{"formula": "a 6-atom Ir cluster on TiN(111), with a full layer of O in the places of the next N", "case": "lowest heaped or upright form", "xc": "r2SCAN+rVV10", "remark": "an idealized termination", "shortest Ir-Ir distance within the cluster [Å]": 2.36, "shortest distance to a surface O atom [Å]": 2.04, "net Bader charge on the cluster [e]": 1.25, "net Hirshfeld spin moment on the cluster [μB]": 5.6, "adhesion energy against the free cluster frozen in this shape (positive if bound) [eV]": 4.08}